DFT results

Calculations on the reaction MoCl5 → MoCl4* + Cl* on aminated m-HfO<sub>2</sub>(001) with 3.8 bridging NH<sub>2</sub>/nm² and 3.8 bridging OH/nm² (in-plane cell area 1.06 nm², pressure of the gas 10 Pa) with transition-state theory on rev-vdW-DF2//r²SCAN+rVV10 (remark: this method missed its lab check on sticking probabilities; a higher saddle may lie on the way; an unconfirmed saddle; the adsorbed molecule has a nearly broken bond; the product can fall back, so it assumes a further step that takes 1 s; the saddle may be that of another motion; the slab has a lower form; with estimated vibrations) yield a log10 of the net rate per site in s⁻¹, ignoring competing reactions (150 °C) of -0.1, a log10 of the net rate per site in s⁻¹, ignoring competing reactions (250 °C) of -0.8, a log10 of the net rate per site in s⁻¹, ignoring competing reactions (350 °C) of -2.8 and a log10 of the net rate per site in s⁻¹, ignoring competing reactions (450 °C) of -4.4.